Sr4IrO6 (No. 167), Ag incorporated on the Ir sublattice, 1 out of 4 by N12 (remark: doubtful: it includes the strain energy of another functional's geometry) → substitution energy 2.42 eV
C14N2H6SeS (No. 1) by r2SCAN+rVV10 → electron effective mass 0.44 electron masses
La2ScRh4P3 (P-4m2), neutral La vacancy, 30-atom cell by r2SCAN → mean outward shift of the defect site's first shell of neighbours -0.028 Å, largest shift of a host atom 0.206 Å
Zr3O (No. 167), Ga incorporated on the Zr sublattice, 1 out of 24 by PBEsol → density of states within about 0.4 eV of the Fermi level 0.634 states/eV per atom
AgSn4Sb5 (No. 139), neutral Sn-on-Ag antisite, 50 atoms per supercell by PBEsol → density of states within about 0.4 eV of the Fermi level 0.489 states/eV per atom
RhPt2 (I41/amd), (001) surface, 5.8 Å film by LDA → work function 5.77 eV
GeSiC (P1), neutral Si-on-Ge antisite (site 4 of 4), 48-atom cell, from the pure elements by optPBE-vdW (remark: doubtful: it includes the strain energy of another functional's geometry) → formation energy -0.64 eV
(1 0 1)-oriented TbTi2Ga4 surface (No. 139), 4.2 Å thick by PBEsol → magnetic moment 1.15 μB per atom
PtNb2S4Se2 (No. 12), isolated sheet, 2-layer slab by PBEsol → work function 5.36 eV
Ta2WMoSe8 (No. 1), neutral Mo-on-Se antisite (site 7 of 8), 24 atoms per supercell by rVV10 → density of states within about 0.4 eV of the Fermi level 0.393 states/eV per atom
Cs2LiAlCl6 (No. 225), Si incorporated on the Al sublattice, 1 out of 4 by LDA (remark: doubtful: it includes the strain energy of another functional's geometry) → substitution energy 3.31 eV
Ga4SeS3Te2 (No. 8) by PBEsol → bulk modulus 27 GPa
Cd3ZnO4 (No. 65) by PBEsol → formation energy -1.11 eV per atom
YIrBi (No. 157), Hf incorporated on the Y sublattice, 1 out of 9 by r2SCAN → substitution energy 0.63 eV
ruthenia (No. 136), Zr incorporated on the Ru sublattice, dopant: Zr, 25% by PBEsol → density of states within about 0.4 eV of the Fermi level 0.628 states/eV per atom
WAl12 (No. 204), Pb incorporated on the W sublattice, 1 out of 4 by mBEEF → density of states within about 0.4 eV of the Fermi level 0.288 states/eV per atom
Ru5Ni5IrCo (No. 44) by PET-OMat-S (machine-learned potential) → transverse speed of sound in a polycrystal 3.036 km/s, elastic Debye temperature 436.0 K
Zr2NbCN2 (I4/mmm), (001) surface, 13.7 Å film by LDA (remark: doubtful: it includes the strain energy of another functional's geometry) → surface energy 1.49 J/m²
BaRhBiO6 (No. 149) by AM05 → largest spin moment on one atom 0.987 μB
(1 1 0)-oriented Mo4Cr5 surface (No. 139), 18.9 Å thick by HSEsol → theoretical band gap 0.00 eV
SrCaNi4Sn2 (No. 187), Ga incorporated on the Sn sublattice, 1 out of 8 by r2SCAN → density of states within about 0.4 eV of the Fermi level 0.627 states/eV per atom
Y8Ag2Ga (C2/m), (110) surface, 9.8 Å film by SCAN+rVV10 → work function 3.07 eV
V3SiC (No. 62) by vdW-DF3-opt2 → density of states within about 0.4 eV of the Fermi level 0.639 states/eV per atom
rutile magnesium difluoride (No. 136) by HSE12 → theoretical smallest direct gap 10.02 eV; vs expt.: band gap 12.2 eV